Calculations on the junction between In0.375Ga0.625As0.375Sb0.625 and AlSb (substrate: GaSb(001)) with HSE06+SOC yield an electron barrier from the first layer into the second of 0.896 eV, a hole barrier from the first layer into the second of 0.275 eV, a theoretical first layer's gap of 0.284 eV and a theoretical second layer's gap of 1.46 eV. With r2SCAN+rVV10 with HSE06 band edges, we obtain for the CuGaSe2(110)/CuInS2(110) heterojunction a valence offset (film less substrate) of 0.249 eV and a conduction offset (film less substrate) of 0.425 eV. Calculations on In0.1875Ga0.8125As0.625Sb0.375/Al0.5Ga0.5As0.25Sb0.75 on InP(001) with HSE06+SOC yield an electron barrier from the first layer into the second of 0.686 eV, a hole barrier from the first layer into the second of -0.0526 eV, a theoretical first layer's gap of 0.552 eV and a theoretical second layer's gap of 1.19 eV. With r²SCAN, we obtain for V5B6 in Cmmm (partner: Cu(111), face: (0 1 0)) a work of adhesion to Cu(111) by r2SCAN of 3.27 J/m² and a wetting ratio with Cu(111) by r2SCAN of 1.04.